Q: What does r2SCAN+rVV10 give for the reaction [C8H17O3P]H* + MoO2Cl2 → [C8H17O3P]MoO2Cl* + HCl at a full inhibitor layer of octylphosphonic acid (bound by OctPO3H2 → OctPO3H2*; 4.5 per nm²), less one molecule per cell, on amorphous Al2O3 surface bearing 7.2 OH groups per nm² (1.11 nm² cell) (remark: not checked against measurements; from a constrained structure, not a true saddle; one patch of a glass that a learned potential made; the products lie above the transition state; the reference layer relaxed to a lower form; the slab has a lower form)?
A: The transition-state energy (relative to the separated reactants) is -0.39 eV.

Q: What does transition-state theory on r2SCAN+rVV10 give for the reaction Mo(cht)(CO)3 → Mo(cht)(CO)2* + CO* (and then CO leaves to the gas; Mo(cht)(CO)3 = tricarbonyl(cycloheptatriene)molybdenum) at a full inhibitor layer of acetylacetone (enol) (bound by Hacac → C5H7O2* + ½ H2; 3.4 per nm²), less one molecule per cell, on clean TiN(100) surface (1.78 nm² cell, gas at 10 Pa) (remark: not checked against measurements; a spectator ligand has slipped on or left its metal; with estimated vibrations)?
A: The log10 of the net rate per site in s⁻¹, ignoring competing reactions (150 °C) is -9.4, the log10 of the net rate per site in s⁻¹, ignoring competing reactions (250 °C) is -7.6 and the log10 of the net rate per site in s⁻¹, ignoring competing reactions (350 °C) is -6.5.

Task: estimate the r2SCAN+rVV10 result for the reaction HfCp(NMe2)3 → Hf(C5H5)(NMe2)2* + NMe2* (HfCp(NMe2)3 = (cyclopentadienyl)tris(dimethylamido)hafnium) at a full inhibitor layer of (dimethylamino)dimethyl(octyl)silane (bound by SiMe2(nOct)(NMe2) → SiC11H26N* + CH3*; 1.3 per nm²) on clean tungsten (110) surface (1.48 nm² cell) (remark: an unconfirmed saddle; the inhibitors move aside, over an unknown barrier).
Answer: Bader charge of the reacting W atom at the transition state 0.37 e, Bader charge of the reacting Hf atom at the transition state 2.26 e and Bader charge of the reacting N atom at the transition state -1.19 e

Task: estimate the transition-state theory on r2SCAN+rVV10 result for the reaction O-H* + HfCl4 → O-HfCl3* + HCl at a full inhibitor layer of imidazole (bound by imidazole + OH* → C3H3N2* + H2O; 3.3 per nm²) on amorphous HfO2 surface bearing 6.7 OH groups per nm² (1.19 nm² cell, gas at 10 Pa) (remark: not checked against measurements; an unconfirmed saddle; one patch of a glass that a learned potential made; with estimated vibrations).
Answer: Arrhenius activation energy of the reaction from the adsorbed state (250 °C) 1.11 eV, log10 of the rate constant of the reaction from the adsorbed state in s⁻¹ (250 °C) 2.5 and log10 of the reverse rate constant in s⁻¹ (250 °C) 9.1

Task: estimate the transition-state theory on ωB97M-V//r2SCAN+rVV10 result for the reaction Ge-H* + PH2(tBu) → Ge-PH2* + isobutane (PH2(tBu) = (tert-butyl)phosphine) on Si0.5Ge0.5(100)-(2×1):H (1 H per dimer atom) (1.22 nm² cell, gas at 10 Pa) (remark: r2SCAN+rVV10 missed its lab check on sticking probabilities; a lower path may exist; a structure isn't fully relaxed; its electronic state is in doubt; one random arrangement of the alloy; with estimated vibrations).
Answer: log10 of the net rate per site in s⁻¹, ignoring competing reactions (150 °C) -35.7, log10 of the net rate per site in s⁻¹, ignoring competing reactions (250 °C) -28.9, log10 of the net rate per site in s⁻¹, ignoring competing reactions (350 °C) -24.3 and log10 of the net rate per site in s⁻¹, ignoring competing reactions (450 °C) -20.9

Q: What does transition-state theory on r2SCAN+rVV10 give for the reaction HfCp2Me2 → HfC11H13* + CH3* (HfCp2Me2 = bis(cyclopentadienyl)dimethylhafnium) at a full inhibitor layer of pyridine (bound by pyridine → C5H4N* + ½ H2; 4.7 per nm²) on clean copper (111) surface (1.48 nm² cell, gas at 10 Pa) (remark: not checked against measurements; a structure isn't fully relaxed; a surface atom is drawn up, over an unknown barrier; from a constrained structure, not a true saddle; the inhibitors move aside, over an unknown barrier; with estimated vibrations)?
A: The Arrhenius activation energy of the reaction from the adsorbed state (250 °C) is 5.15 eV, the log10 of the prefactor of the reaction from the adsorbed state in s⁻¹ (250 °C) is 12.0, the log10 of the rate constant of the reaction from the adsorbed state in s⁻¹ (250 °C) is -37.5 and the log10 of the reaction probability per collision (250 °C) is -50.5.

Task: estimate the transition-state theory on rev-vdW-DF2//r2SCAN+rVV10 result for the reaction Co(CO)3(NO) → Co(CO)3(NO)* (between the inhibitors) at a full inhibitor layer of (dimethylamino)trimethylsilane (bound by SiMe3(NMe2) → SiC5H14N* + ½ H2; 1.9 per nm²) on clean ruthenium (0001) surface (1.57 nm² cell, gas at 10 Pa) (remark: not checked against measurements; from a constrained structure, not a true saddle; the inhibitors move aside, over an unknown barrier; the top may be a constrained point on the way into the layer; with estimated vibrations).
Answer: log10 of the rate constant of the reaction from the adsorbed state in s⁻¹ (250 °C) 3.0

Task: estimate the transition-state theory on optB88-vdW//r2SCAN+rVV10 result for the reaction Si-H* + RuCp2 → Si-Ru(C5H5)* + CpH (RuCp2 = bis(cyclopentadienyl)ruthenium) on α-cristobalite SiO2(101) slab with 4.9 Si-H terminations per nm² of surface (1.63 nm² cell, gas at 10 Pa) (remark: r2SCAN+rVV10 missed its lab check on sticking probabilities).
Answer: Arrhenius activation energy of the reaction from the adsorbed state (250 °C) 2.21 eV, log10 of the rate constant of the reaction from the adsorbed state in s⁻¹ (250 °C) -7.8, log10 of the reverse rate constant in s⁻¹ (250 °C) 11.8 and log10 of the reaction probability per collision (250 °C) -20.6

Q: What does RPBE//r2SCAN+rVV10 give for the reaction C2H5O* + H2O → EtOH + OH* at a full inhibitor layer of ethanol (bound by EtOH → C2H5O* + ½ H2; 5.4 per nm²) on clean cobalt (0001) surface (1.47 nm² cell) (remark: r2SCAN+rVV10 missed its lab check on layers' densities and losses)?
A: The reaction energy (from the separated reactants to the adsorbed products) is 0.71 eV, the reaction energy (from the separated reactants to the separated products) is 0.00 eV and the desorption energy of the gaseous product is -0.71 eV.

Task: estimate the transition-state theory on rev-vdW-DF2//r2SCAN+rVV10 result for MoCl5 adsorbed on bare cubic TaN(100), distorted (1.54 nm² cell, gas at 10 Pa) (remark: not checked against measurements; a structure isn't fully relaxed; includes a rearrangement of the surface; its electronic state is in doubt; the ideal slab's distortion is peculiar to this cell).
Answer: log10 of the equilibrium fractional coverage by the intact molecule, ignoring reactions (250 °C) 0.0

Q: What does transition-state theory on r2SCAN+rVV10 give for the reaction C6H9* + H2 → hexyne + H* at a full inhibitor layer of 3-hexyne (bound by hexyne → C6H9* + ½ H2; 3.0 per nm²) on bare Pt(111) (1.67 nm² cell, gas at 10 Pa) (remark: this method missed its lab check on layers' densities and losses)?
A: The Arrhenius activation energy of the reaction from the adsorbed state (250 °C) is 0.55 eV, the log10 of the prefactor of the reaction from the adsorbed state in s⁻¹ (250 °C) is 10.4, the log10 of the rate constant of the reaction from the adsorbed state in s⁻¹ (250 °C) is 5.1, the log10 of the reverse rate constant in s⁻¹ (250 °C) is 1.1, the Arrhenius activation energy of desorption of the gaseous product (250 °C) is 2.36 eV and the log10 of the prefactor of desorption of the gaseous product in s⁻¹ (250 °C) is 20.4.

Task: estimate the transition-state theory on rev-vdW-DF2//r2SCAN+rVV10 result for the reaction WCl5 → WCl* + Cl* + Cl* + Cl* + Cl* on bare Mo(110) (1.12 nm² cell, gas at 10 Pa) (remark: this method missed its lab check on sticking probabilities; an upper limit; no saddle was found).
Answer: log10 of the net rate per site in s⁻¹, ignoring competing reactions (150 °C) 4.1, log10 of the net rate per site in s⁻¹, ignoring competing reactions (250 °C) 4.1, log10 of the net rate per site in s⁻¹, ignoring competing reactions (350 °C) 4.0 and log10 of the net rate per site in s⁻¹, ignoring competing reactions (450 °C) 4.0